Simulation summary

bare bixbyite Y2O3(111), etch step *YF + HF(g) → *YF-F + H (on 1 O) (HF splitting its H-F bond; once the site has reacted with 1 HF), 1.94 nm² cell
functional: r2SCAN+rVV10
remark: charges from the smooth valence density
total Bader charge of the atoms that came from the gas (with the products adsorbed): -0.14 e